Computed values

Calculations on TmAu$_{3}$ [Pmmn] with r²SCAN (remark: 4f moments left out) yield a net magnetic moment μ of 0.00 μ_B/atom.
With r2SCAN+rVV10, we obtain for Tl$_{3}$(HSeO$_{3}$)(SeO$_{4}$)·2H$_{2}$O [P1] a net magnetic moment μ of 0.00 μ_B/atom.
With r²SCAN, we obtain for BaHfN$_{2}$ [P4/nmm] a net magnetic moment μ of 0.00 μ_B/atom.
With HSE06, we obtain for NaGeN [P6$_{3}$mc] a net magnetic moment μ of 0.00 μ_B/atom.